Calculations on AgCuIn2S4 in I-4 with r2SCAN+rVV10 yield a ΔE_f of -0.59 eV/atom.

With r2SCAN+rVV10, we obtain for orthorhombic Mg5In3 in Fmmm, No. 69 a ΔE_f of -0.12 eV/atom.

With DFT-r2SCAN, we obtain for orthorhombic Pr4Ni3Zn in Pmm2, No. 25 a ΔE_f of -0.24 eV/atom.

Calculations on Zr5Pb3Sn in P63/mcm with DFT-r2SCAN yield a ΔE_f of -0.46 eV/atom.

With DFT-r2SCAN, we obtain for orthorhombic Na3CuO2 in Ibam, No. 72 a ΔE_f of -1.23 eV/atom.

With DFT-r2SCAN, we obtain for tetragonal CoTh5Se4 in I4/m, No. 87 a ΔE_f of -1.46 eV/atom.

With DFT-r2SCAN, we obtain for hexagonal MgIr2 in P63/mmc, No. 194 a ΔE_f of -0.32 eV/atom.

Calculations on hexagonal Zr6CoBi2 in P-62m, No. 189 with DFT-r2SCAN yield a ΔE_f of -0.40 eV/atom.